Calculated properties

rhombohedral ZrCo$_{3}$B$_{2}$ (space group R$\bar{3}$m); DFT-HSE06; DOS within ~0.4 eV of E$_{F}$: 0.288 states/eV per atom
cubic TaRhCo$_{4}$ (space group F$\bar{4}$3m), Co-site Cu (Cu$_{Co}$), 1-in-16 replacement; DFT-r2SCAN; DOS within ~0.4 eV of E$_{F}$: 0.952 states/eV per atom; electron spin polarization in an energy window around E$_{F}$: -55.06 %; total magnetic moment per cell: 26.16 Bohr magnetons; largest on-site spin moment: 1.871 Bohr magnetons
Y2Pt2Bi (space group P4/mbm); SOGGA (remark: doubtful); DOS within ~0.4 eV of E$_{F}$: 0.412 states/eV per atom
monoclinic Co$_{4}$PtNiAl$_{2}$ (space group C2/m), neutral Co monovacancy (V$_{Co}$) (next to 4 Al, 4 Co, 3 Ni and 1 Pt), 32-atom host supercell; DFT-PBEsol; DOS within ~0.4 eV of E$_{F}$: 1.096 states/eV per atom; electron spin polarization in an energy window around E$_{F}$: -52.41 %; total magnetic moment per cell: 21.03 Bohr magnetons; largest on-site spin moment: 1.406 Bohr magnetons
monoclinic TaMoCuAl$_{8}$ (space group Cm), neutral Cu-on-Al antisite (Cu$_{Al}$) (next to 7 Al, 3 Cu and 2 Mo), 33-atom host supercell; optB88-vdW (remark: doubtful: the average over energy may be far from the value at the Fermi level itself, and can even change the other way); DOS within ~0.4 eV of E$_{F}$: 0.271 states/eV per atom
tetragonal MgRhCu$_{2}$ (space group P4/mmm), neutral interstitial H atom (H$_{i}$), 32-atom host supercell; DFT-HSE06; DOS within ~0.4 eV of E$_{F}$: 0.293 states/eV per atom
orthorhombic Ca$_{5}$Si$_{2}$Bi (space group Fmmm), neutral Ca interstitial (Ca$_{i}$), 32-atom host supercell; r2SCAN+SOC (remark: doubtful: the average over energy may be far from the value at the Fermi level itself, and can even change the other way); DOS within ~0.4 eV of E$_{F}$: 0.397 states/eV per atom
monoclinic ordered HfSe$_{1.5}$Te$_{0.5}$ (space group Pm), Se-site Bi (Bi$_{Se}$) (site 2 of 3), 1-in-12 replacement; rVV10; DOS within ~0.4 eV of E$_{F}$: 0.299 states/eV per atom
tetragonal Zr$_{5}$Te$_{4}$ (space group I4/m), Zr-site Ta (Ta$_{Zr}$) (12-fold site), 6.67% Ta substitution; r2SCAN-L; DOS within ~0.4 eV of E$_{F}$: 0.615 states/eV per atom
V3Mo5 (space group P4/mmm); DFT-HSE06; DOS within ~0.4 eV of E$_{F}$: 0.476 states/eV per atom
cubic TaMnCoGa (space group F$\bar{4}$3m), Co-site Ni (Ni$_{Co}$), 1-in-8 replacement; DFT-PBEsol; DOS within ~0.4 eV of E$_{F}$: 0.579 states/eV per atom
orthorhombic ordered Sc$_{3}$Hf$_{0.5}$Zr$_{0.5}$ (space group Pmm2); DFT-r2SCAN; DOS within ~0.4 eV of E$_{F}$: 1.449 states/eV per atom; polycrystalline shear modulus in the Voigt-Reuss-Hill approximation: 35.97 GPa; E$_{Hill}$: 91.36 GPa; mixing enthalpy with respect to Pmmn Sc$_{3}$Zr and Pmmn Sc$_{3}$Hf: 0.437 meV per atom; Poisson's ratio (Hill): 0.270; polycrystalline longitudinal sound velocity: 4.955 km/s
CaYNi2As2 (space group P-3m1), neutral As vacancy, 24-atom cell; mTASK; DOS within ~0.4 eV of E$_{F}$: 0.467 states/eV per atom
trigonal HfTaNb (space group P3m1); HSEsol; DOS within ~0.4 eV of E$_{F}$: 0.983 states/eV per atom
trigonal Mg$_{3}$Y$_{3}$Ir$_{2}$Zn (space group P31m); WC; DOS within ~0.4 eV of E$_{F}$: 0.649 states/eV per atom
tetragonal YHfPt$_{6}$ (space group P4/mmm), neutral Pt monovacancy (V$_{Pt}$) (next to 8 Pt and 4 Y), 32-atom host supercell; DFT-HSE06; DOS within ~0.4 eV of E$_{F}$: 0.376 states/eV per atom
LaIrZn (space group P31m); DFT-r2SCAN; DOS within ~0.4 eV of E$_{F}$: 0.476 states/eV per atom
tetragonal ScIn (space group P4/mmm), neutral Sc-on-In antisite (Sc$_{In}$), 32-atom host supercell; r2SCAN+rVV10; DOS within ~0.4 eV of E$_{F}$: 0.863 states/eV per atom
monoclinic CsCuAs (space group C2/m), neutral As monovacancy (V$_{As}$), 36-atom host supercell; HSE12s; DOS within ~0.4 eV of E$_{F}$: 0.314 states/eV per atom
monoclinic MoCoNiSi$_{3}$ (space group Pm); DFT-r2SCAN; DOS within ~0.4 eV of E$_{F}$: 0.494 states/eV per atom; mixing enthalpy with respect to R3m MoNi$_{2}$Si$_{3}$ and R3m MoCo$_{2}$Si$_{3}$: 27.72 meV per atom
tetragonal MoCuAl$_{4}$ (space group P4/mmm); DFT-HSE06; DOS within ~0.4 eV of E$_{F}$: 0.398 states/eV per atom
rhombohedral AuSn$_{2}$Sb (space group R$\bar{3}$m); DFT-HSE06; DOS within ~0.4 eV of E$_{F}$: 0.385 states/eV per atom
tetragonal Hf$_{2}$ZrPd$_{9}$ (space group P4/mmm); optB86b-vdW (remark: doubtful: the average over energy may be far from the value at the Fermi level itself, and can even change the other way); DOS within ~0.4 eV of E$_{F}$: 0.661 states/eV per atom
monoclinic CaNi$_{2}$Ga (space group C2/m), Ca-site Ti (Ti$_{Ca}$) (20-fold site), 1-in-9 replacement; DFT-PBEsol; DOS within ~0.4 eV of E$_{F}$: 0.614 states/eV per atom; electron spin polarization in an energy window around E$_{F}$: 6.48 %; total magnetic moment per cell: 0.890 Bohr magnetons; largest on-site spin moment: 0.692 Bohr magnetons
hexagonal uranium diboride (space group P6/mmm), neutral interstitial O atom (O$_{i}$), 36-atom host supercell; DFT-HSE06; DOS within ~0.4 eV of E$_{F}$: 0.584 states/eV per atom
Sn4SiGe3 (space group Pmm2), neutral Sn vacancy (site 4 of 4), 32-atom cell; revTPSS; DOS within ~0.4 eV of E$_{F}$: 0.228 states/eV per atom
trigonal ordered Hf$_{0.5}$Zr$_{1.5}$C (space group P$\bar{3}$m1); vdW-DF-cx; DOS within ~0.4 eV of E$_{F}$: 0.806 states/eV per atom
hexagonal Zr$_{3}$CN$_{2}$ (space group P$\bar{6}$m2), N-site P (P$_{N}$) (site 1 of 2), 1-in-12 replacement; DFT-HSE06 (remark: doubtful: the average over energy may be far from the value at the Fermi level itself, and can even change the other way); DOS within ~0.4 eV of E$_{F}$: 0.217 states/eV per atom
rhombohedral silver indium diselenide (space group R$\bar{3}$m), In-site Sc (Sc$_{In}$), 1-in-7 replacement; TM; DOS within ~0.4 eV of E$_{F}$: 0.246 states/eV per atom
Zr4InC2S (space group P-6m2), neutral C vacancy, 32-atom cell; DFT-r2SCAN; DOS within ~0.4 eV of E$_{F}$: 0.360 states/eV per atom
tetragonal Sr$_{2}$CaPd$_{3}$Sb$_{4}$ (space group P$\bar{4}$m2), neutral Sb monovacancy (V$_{Sb}$) (site 2 of 3), 30-atom host supercell; SOGGA11; DOS within ~0.4 eV of E$_{F}$: 0.419 states/eV per atom
PtTe (space group R-3m), Ca substituting for Pt, 12.5% Ca; HISS; DOS within ~0.4 eV of E$_{F}$: 0.376 states/eV per atom